Computed values

We ran r2SCAN+D4 on (POCl₃)(PO₂Cl₃) (space group P1) and found that its calculated least direct gap is 4.02 eV.
We ran r2SCAN+rVV10 on Sc2ClF5 (space group Amm2) and found that its volume is 18.3 Å³ per atom.